{"formula": "AuBi₂As", "case": "film with its surfaces parallel to the (112̄0) planes, ca. 10 Å thick, in the ordered crystal's own setting, outermost Au sites occupied by Ni", "xc": "vdW-DF3-opt1", "work function [eV]": 4.53}
{"formula": "rhombohedral Sc₃HfAl₈", "sg": "R3m", "case": "magnesium-for-scandium substitution (next to 12 Al, 1 Hf and 3 Sc), 1/12 substitution", "xc": "SevenNet-l3i5 (machine-learned potential)", "substitution energy [eV]": 1.20}
{"formula": "CdMn₂Br₆", "case": "sulfur-for-bromine substitution in a sheet, 1/24 substitution", "xc": "PBEsol", "ionization potential [eV]": 5.57}
{"formula": "Ca2PdZn4Si3", "sg": "P-4m2", "case": "Sr substituting for Ca, 1 in 8", "xc": "r2SCAN+SOC", "remark": "doubtful: it includes the strain energy of another functional's geometry", "substitution energy [eV]": 0.08}
{"formula": "Cs4BeP2", "sg": "R-3m", "xc": "HSE06", "volume [Å³/atom]": 40.9}
{"formula": "monoclinic In₂Ga₂Te₃S₃", "sg": "Cm", "xc": "SevenNet-l3i5+D3(BJ) (machine-learned potential)", "formation energy [eV/atom]": -0.46}
{"formula": "orthorhombic Ba₂Cu₂S₃O", "sg": "Fmmm", "xc": "HSE06", "volume [Å³/atom]": 22.2}
{"formula": "CaMgSc2Zn4", "sg": "R-3m", "case": "neutral Sc-on-Zn antisite (next to 3 Ca, 1 Mg, 4 Sc and 6 Zn), 32-atom cell", "xc": "r2SCAN", "mean outward shift of the defect site's first shell of neighbours [Å]": 0.003, "largest shift of a host atom [Å]": 0.400}
{"formula": "trigonal HfZr₂PtTe₈", "sg": "P3m1", "xc": "HSE06+D3(BJ)", "density of states within about 0.4 eV of the Fermi level [states/eV per atom]": 0.188}
{"formula": "Ge6Si5C3", "sg": "Cm", "case": "B substituting for C (next to 4 Ge), 1 in 6", "xc": "HISS", "density of states within about 0.4 eV of the Fermi level [states/eV per atom]": 0.076}
{"formula": "monoclinic InGa₅N₅As", "sg": "Cm", "case": "tin-for-gallium substitution (site 2 of 5), 1/15 substitution", "xc": "mBEEF", "remark": "doubtful: it includes the strain energy of another functional's geometry", "substitution energy [eV]": 1.88}
{"formula": "trigonal Y₃PBi₂", "sg": "P3̄m1", "xc": "r2SCAN", "remark": "doubtful: it includes the strain energy of another functional's geometry", "formation energy [eV/atom]": -1.33}